First-principles data

Q: What does harmonic transition-state theory on RPBE//rev-vdW-DF2 give for the reaction CH3CH2CH3* → CH3CH2CH2* + H* on W(110)?
A: The log10 of the backward rate constant in s⁻¹ (300 °C, per site at unit coverages) is 2.4 and the log10 of the reaction probability per collision from the gas (300 °C) is -12.2.

Task: estimate the r²SCAN result for a V_O filled by one H in amorphous In-Ga-O, In:Ga = 1:1 (charge -1, H coordinated by Ga at 1.60 Å and In at 2.02 Å, nearest-neighbour O of H at 2.36 Å) (remark: a learned potential made the glass; this method's wavenumbers just missed their lab check).
Answer: highest harmonic wavenumber of H 1863 cm-1 and Bader charge of H -0.47 e

Q: What does r2SCAN-D4//ωB97X-D3(BJ) give for the gas-phase dissociative ionization e⁻ + RuI2(CO)3 → RuI(CO)3⁺ + I + 2 e⁻ (remark: not checked against measurements)?
A: The thermochemical threshold energy at 0 K is 9.81 eV.

Task: estimate the rev-vdW-DF2 result for the elementary step Si$_{2}$H$_{6}$(ad) → SiH$_{3}$SiH$_{2}$(ad) + H(ad) on acac-modified Ir(111) (ligand density 3.1 nm⁻²) (1.61 nm² cell, acac: acetylacetonate) (remark: this method missed its lab check on clean surfaces' barriers; the layer rearranges into a lower form than its reference; the layer rearranges into a higher form than its reference, and a lower one may exist; the layer has a lower arrangement that the search missed; the barrier may be too high, as the path starts above the reactants' lowest state; the search may have missed a lower arrangement of the layer; the saddle is mainly another motion than the bond's breaking).
Answer: reverse activation barrier from the separately adsorbed products 2.04 eV

Q: What does rev-vdW-DF2//r2SCAN+rVV10 give for the reaction O-[C4H12NSi]* + Ru(EtCp)2 → O-Ru(EtCp)* + [C4H12NSi]EtCp (Ru(EtCp)2 = bis(ethylcyclopentadienyl)ruthenium) at a full inhibitor layer of bis(dimethylamino)dimethylsilane (bound by SiMe2(NMe2)2 + H* → SiC4H12N* + C2H7N; 2.1 per nm²), less one molecule per cell, on non-crystalline SiO$_{2}$ with 4.1 surface OH groups per square nanometer (cell footprint 1.45 nm²) (remark: not checked against measurements; one patch of a glass that a learned potential made; the reference layer relaxed to a lower form; the slab has a lower form)?
A: The reaction energy (from the separated reactants to the adsorbed products) is 2.35 eV and the reaction energy (from the separated reactants to the separated products) is 3.45 eV.

Q: What does ωB97M-V//ωB97X-D3(BJ) give for the gas-phase dissociation RhI(CO)3 → RhI(CO)2 + CO (remark: not checked against measurements)?
A: The bond dissociation energy at 0 K is 1.40 eV.

Task: estimate the r2SCAN+rVV10 result for the reaction Si-O + H2O → Si-OH + H-O of one molecule with one Si-O bond in amorphous Al2SiO5 (at the bond with the lowest transition state found) (remark: barely checked against measurements; a learned potential made the glass; probably about 0.2 eV too low, to judge by coupled cluster on molecules; the search is unsure in glasses with a metal; the attacked bond doesn't fully break; includes the molecule's move from another atom, where it may react more easily).
Answer: activation barrier (from the molecule's lowest state beside the bond) 0.33 eV

Task: estimate the r2SCAN+rVV10 result for perovskite-type SrSnO$_{3}$ (biaxially strained (110) film, ε = +2%, Pnma structure, pseudocubic axes a$_{pc}$ ≤ b$_{pc}$) (remark: this method missed its lab check; r2SCAN+rVV10 missed a lab check of how strain shifts anatase's soft mode).
Answer: soft-mode frequency along a 144 cm-1, soft-mode frequency along b 144 cm-1, soft-mode frequency along c 146 cm-1, soft-mode share of the ionic permittivity along a 0.13, soft-mode share of the ionic permittivity along b 0.13 and soft-mode share of the ionic permittivity along c 0.30

Q: What does binary-encounter-Bethe (BEB) theory on Hartree-Fock orbitals with an ωB97M-V threshold give for gaseous AlCl(NEt2) (name: chloro(diethylamido)aluminium) (remark: not checked against measurements)?
A: The electron-impact ionization rate coefficient (Maxwellian electrons, kT = 2 eV) is 6.9e-16 m³/s, the electron-impact ionization rate coefficient (Maxwellian electrons, kT = 3 eV) is 4.5e-15 m³/s, the electron-impact ionization rate coefficient (Maxwellian electrons, kT = 5 eV) is 2.7e-14 m³/s and the electron-impact ionization rate coefficient (Maxwellian electrons, kT = 10 eV) is 1.3e-13 m³/s.

Task: estimate the PBE0-D3(BJ)//ωB97X-D3(BJ) result for dissociative electron capture by gaseous GaCl$_{2}$(NH$_{3}$) to form the GaCl$_{2}$⁻ anion and neutral NH$_{3}$ (remark: not checked against measurements).
Answer: thermochemical threshold energy at 0 K -2.04 eV

Q: What does scalar-relativistic MP2 give for an isolated Ca⁰–Rh⁰ atom pair (lowest electronic state found, relative to the separated-atom limit) (remark: not checked against measurements)?
A: The interaction energy (0.3 Å apart) is 6276.4 eV, the interaction energy (0.35 Å apart) is 4250.1 eV, the interaction energy (0.4 Å apart) is 2957.9 eV, the interaction energy (0.45 Å apart) is 2129.6 eV, the interaction energy (0.5 Å apart) is 1572.2 eV and the interaction energy (0.6 Å apart) is 905.9 eV.

Q: What does BEEF-vdW on rescaled rev-vdW-DF2 geometries give for a single Br_Al defect 4.7 Å beneath the Al-terminated (001) surface of θ-CuAl$_{2}$ (remark: the same calculation in rev-vdW-DF2 missed its lab check on pure metals)?
A: The substitution energy (Br taken from gaseous HBr minus ½ H2, Al returned to solid Al) is 2.12 eV.

Q: What does r2SCAN + T-matrix and Boltzmann transport give for C in an interstitial position (C$_{\mathrm{i}}$) in AlN (q = +2, n$_{def}$ = 1 × 10²⁰ cm⁻³, no scattering by free carriers) (remark: this method missed its lab check on dopants that give free carriers; the defect's scattering is probably a little low)?
A: The mean phonon-defect scattering rate (2 THz) is 3.1 ns⁻¹, the mean phonon-defect scattering rate (3 THz) is 39 ns⁻¹, the mean phonon-defect scattering rate (4 THz) is 260 ns⁻¹, the mean phonon-defect scattering rate (6 THz) is 190 ns⁻¹, the mean phonon-defect scattering rate (8 THz) is 160 ns⁻¹ and the mean phonon-defect scattering rate (12 THz) is 140 ns⁻¹.

Task: estimate the ωB97M-V//ωB97X-D3(BJ) result for RuOCl$_{4}$ → RuOCl$_{3}$ + Cl (gas phase) (remark: not checked against measurements).
Answer: bond dissociation energy at 0 K 1.39 eV

Task: estimate the r²SCAN result for an O atom (bonded to 4 In; 2.81 Å from the defect) at an O vacancy holding two H (charge +2; as one H on metal and a hydroxyl; the missing O was bonded to 4 In; nearest metals In at 1.9 Å, In at 2.2 Å, In at 2.3 Å, In at 2.5 Å and In at 3.7 Å) in In$_{2}$O$_{3}$ (amorphous) (remark: not checked against measurements; a learned potential made the glass; without the cell's charged background, about 0.2 eV higher per unit of positive charge; with the core hole its sign may differ).
Answer: initial-state O 1s binding-energy shift (relative to its element's mean in the defect-free film) 0.39 eV and initial-state O 1s binding-energy shift (relative to the same atom without the defect) 0.17 eV

Task: estimate the a mean-field microkinetic model on r2SCAN+rVV10//rev-vdW-DF2 (worse than guessing on published processes) result for thermal ALD of Mo3Si on Si-terminated Mo3Si(110) from MoI4, then SiH3N(CH3)2 (doses: 10 Pa for 2 s then 100 Pa for 10 s, with 5 s purges) (remark: this model missed its lab check; growth from the precursor alone may be false; some by-products' volatility is assumed; saturation is unsure, as dense layers rebuild the surface; unlimited, CVD-like growth from an endless supply of gas, off the film's composition, with solid C favoured; the amount may depend on the film's assumed reach).
Answer: net Mo growth per cycle (300 °C) 23 atoms/nm² and net Si growth per cycle (300 °C) 47 atoms/nm²

Q: What does ωB97M(2)//PBE0-D3(BJ) give for the gas-phase reaction [Mo(NH2)4]2 → 2 Mo(NH2)4 (remark: not checked against measurements; the functionals disagree widely)?
A: The dissociation enthalpy at 298 K is 273.0 kJ/mol.

Q: What does GGA-PBEsol give for antisite disorder in Al8Mo3 in C2/m (long-range order parameter 0.01, where 1 is ordered and 0 random) (remark: a cell changed shape, which a film might not allow)?
A: The root-mean-square displacement of the atoms from their lattice sites is 0.19 Å and the largest principal strain against the perfect crystal at equal volume (in any cell, uncertain by up to 2 points) is 7.6 %.

Task: estimate the PBEsol on r2SCAN+rVV10 geometries result for an unsupported MgO(210) film (NaCl structure, Fm-3m, 16 cation layers) (2×1 slab, coverage of 4 H$_{2}$O per 39 Å² on each face) (remark: the same calculation in r2SCAN+rVV10 missed its lab check).
Answer: surface energy (mean of both faces, relative to the crystal and free H2O at 0 K) -0.61 J/m2 and energy change from the bare film (per H2O taken up, negative if favorable) -1.443 eV

Task: estimate the r²SCAN result for a Zn atom (bonded to 4 O at 1.94 to 2.08 Å) (the lower in coupling of 2 such) in amorphous In-Zn mixed oxide with a molar In-to-Zn ratio of 1:3 (quenched sample no. 4, free of defects) (remark: such values missed their lab check; a learned potential made the glass).
Answer: quadrupole coupling C_Q of ⁶⁷Zn 19.8 MHz and field-gradient asymmetry η 0.45

Task: estimate the HSE06-D3(BJ)//r2SCAN+rVV10 result for the etch step (*N)SiF3 + HF(g) → *NH + SiF4(g) (HF breaking the last Si-N back bond; once the site has reacted with 2 HF; the site also has a dative bond to *NH2) on non-crystalline Si$_{3}$N$_{4}$ with surface concentrations [NH$_{2}$] = 4.3 nm⁻² and [NH] = 4.3 nm⁻² (initial coordination shell of Si: three F at 1.61, 1.61 and 1.63 Å, two N at 1.73 and 2.15 Å, rupture of the 1.73 Å bond, supercell area 1.16 nm²) (remark: its edge-sharing tetrahedra may be unusually reactive; one patch of a glass that a learned potential made; one site of one small amorphous model; the surface is metastable, as it has a lower form).
Answer: calculated gap of the thin slab with its surface states (after the step, with any gaseous product gone) 4.46 eV, highest occupied level of the slab (after the step, with any gaseous product gone, relative to vacuum) -5.29 eV and lowest unoccupied level of the slab (after the step, with any gaseous product gone, relative to vacuum) -0.83 eV

Q: What does r²SCAN give for SiC in F-43m (in tension along [110], other stresses relaxed)?
A: The transverse strain (along [001], at 1% tensile strain) is -0.4 %, the transverse strain (along [001], at 2.5% tensile strain) is -0.9 %, the transverse strain (along [001], at 5% tensile strain) is -1.8 %, the transverse strain (along [001], at 7.5% tensile strain) is -2.7 %, the transverse strain (along [001], at 10% tensile strain) is -3.6 % and the transverse strain (along [001], at 12.5% tensile strain) is -4.5 %.

Task: estimate the PBE0-D3(BJ)//ωB97X-D3(BJ) result for the gas-phase DEA reaction SiFBr$_{3}$ + e⁻ → SiFBr$_{2}$⁻ + Br (remark: not checked against measurements).
Answer: thermochemical threshold energy at 0 K 1.00 eV

Task: estimate the r2SCAN + Boltzmann transport with a constant mean free path result for YRh2 in Fd-3m (r2SCAN structure) (remark: this method missed its lab check).
Answer: ordinary weak-field Hall coefficient at 295 K (negative if electron-like) 2.32 ×10⁻¹⁰ m³/C